DFT results

formula  symmetry  functional  remark  result
Sr4SiIBr3  P-43m  PET-OMat-S (machine-learned potential)  -  V/N 44.0 Å³/atom
TiSnSe$_4$  No. 10  rVV10  doubtful: it includes the strain energy of another functional's geometry  E$_{form}$ -0.63 eV per atom